[r2SCAN] RuIr2 (P-3m1), (01-11) surface: surface energy γ = 2.60 J/m²
[r2SCAN] TlPrTe4 (P4/nbm), (001) surface (remark: may be polar): surface energy γ = 0.33 J/m²